DFT results

GGA-PBEsol gives Zr-substituted anatase TiO2 (1 Zr on Ti sites per 16 formula units) (fully relaxed, P-4m2, axes of the ideal anatase cell, a ≤ b) (remark: the same calculation in PBEsol on the r2SCAN+rVV10 structure missed its lab check) an optical dielectric constant along the a axis of 6.69, a clamped-ion permittivity along the b axis of 6.69 and an optical dielectric constant along the c axis of 6.12.